At the ωB97M-V//ωB97X-D3(BJ) level, the gas-phase dissociation Hf(EtCp)(NMe2)⁺ (rearranged) → Hf(NMe2)⁺ + EtCp (remark: not checked against measurements) shows a dissociation energy at 0 K of 4.86 eV. At the ωB97M-V//ωB97X-D3(BJ) level, the gas-phase dissociation SiCl2(OSiMe3)⁺ → SiCl2⁺ + OSiMe3 (remark: not checked against measurements) shows a dissociation energy at 0 K of 6.49 eV.